DFT results

* cubic BaCa$_{3}$Rh [Pm$\bar{3}$m, no. 221]: r²SCAN EFG tensor eigenvalue V$_{zz}$ for Ba -0.33 ×10²¹ V/m², Ba-site field-gradient asymmetry parameter 0.00, Ba NQCC (absolute value) 1.87 MHz, highest Ba NQR frequency 0.933 MHz
* triclinic Mn(SO$_{4}$)$_{2}$ [P$\bar{1}$, no. 2]: r²SCAN+U+rVV10 energy above the convex hull 24 meV per atom, D$_{calc}$ 3.19 g cm⁻³
* Y5In2Bi2 [Cmce]: r²SCAN stiffness constant D in the magnon dispersion E = Dq² 855 meV Å², exchange constant A 1.2 pJ/m
* SrAu3Ga [P63/mmc]: r²SCAN Au NQCC (absolute value) 349 MHz, highest Au NQR frequency 176 MHz